First-principles data

According to r2SCAN, Cd_{Ag} in cubic SrPd4Ag (space group F-43m, cubic) (doped with 12.5% cadmium) has a density of states within about 0.4 eV of the Fermi energy of 0.584 states/eV per atom.

At the r²SCAN+rVV10 level, the (001) surface plane of orthorhombic CaNiGa2 (space group Cmcm, orthorhombic) (t_film = 6.9 Å) shows a surface energy per unit area of 1.4 J/m^2.

At the PET-OMAD-S (machine-learned potential) level, V_{Ca}^× in tetragonal Ca2RhPt3Sn4 (space group P-4m2, tetragonal) (30-site supercell, all Δμ = 0 relative to the elemental phases) shows an E_form of 3.2 eV.

According to PBEsol, Bi_{Ge} in L12 Ni3Ge (site fraction 1/8) has a substitutional energy of 2.2 eV.

At the PET-OMat-S (machine-learned potential) level, hexagonal Sc4SnBiN2 (space group P-6m2, hexagonal) shows a B0 of 101 GPa.

At the r2SCAN level, the (110) surface of Sr2AuBi (space group Fm-3m) (11.1 Å film) shows an ionization potential (IP) of 3.3 eV.

At the HSE06 level, the (110) surface of Rb2Cu2HfTe4 (space group C2/m) (11.9 Å film) (remark: doubtful: it includes the strain energy of another functional's geometry) shows a surface energy per unit area of 0.2 J/m^2.

At the GAM level, V_{Pt}^× (site 3 of 5) in tetragonal Ti3MnPt12 (space group P4/mmm, tetragonal) (periodic cell with 32 atoms) shows a density of states within about 0.4 eV of the Fermi energy of 0.515 states/eV per atom, a spin polarisation in the vicinity of the Fermi level of 8.72 %, a net spin magnetisation per cell of 9.665 Bohr magnetons and a max. atomic spin moment ms of 4.080 Bohr magnetons.

At the WC level, the (010) surface plane of orthorhombic Ag2TlAsS4 (space group I222, orthorhombic) (t_film = 6.8 Å) shows an electron affinity χ of 3.7 eV.

At the MACE-MPA-0 (machine-learned potential) level, triclinic V3Cr6Mo3Ge4 (space group P1, triclinic) shows a volume per atom of 13 Å³ per atom.

At the LDA level, Pb_{In} (site 1 of 2) in trigonal ScInAlN3 (space group P3m1, trigonal) (site fraction 1/6) (remark: doubtful: it includes the strain energy of another functional's geometry) shows a substitutional energy of 2.0 eV.

According to MEAM (force field), hexagonal MnNi5 (space group P-62m, hexagonal) (remark: without LO-TO splitting) has a highest Γ-point phonon frequency of 293 cm-1.

According to PBEsol+DMFT, cubic perovskite BaNbO3 (space group Pm-3m) has a largest long-lived d-shell local moment in the paramagnetic state of 0.202 Bohr magnetons and a max. instantaneous d moment of 1.488 Bohr magnetons.

At the r2SCAN level, tetragonal Na3BrI2 (space group I4/mmm, tetragonal) shows a volume per atom of 31 Å³ per atom.

At the HSE06 level, Cs2KRbMg2Cd2Sb4 (space group Fmm2) shows a volume per atom of 36 Å³ per atom.

According to PBEsol, Eu substituting for Ba (site 2 of 3) in Ba5Ga (space group P4/mmm) (1 in 20) has a density of states within about 0.4 eV of the Fermi energy of 1.495 states/eV per atom, a spin polarisation in the vicinity of the Fermi level of 10.92 %, a net spin magnetisation per cell of 9.466 Bohr magnetons and a max. atomic spin moment ms of 6.906 Bohr magnetons.